Simulation summary

Calculations on an O vacancy near the interface of SiO2 on relaxed Si0.25Ge0.75(001) (0.0 Å into the amorphous SiO2 from interface 1, at a site bonded to 2 Si) with TASK (remark: one site in one model; one charge is only metastable; the same calculation in HSE06 missed its lab check) yield a transition level above valence band of Si0.25Ge0.75 (0/-1) of 3.52 eV, a transition level above valence band of Si0.25Ge0.75 (0/-2) of 2.35 eV and a transition level above valence band of Si0.25Ge0.75 (-1/-2) of 1.18 eV.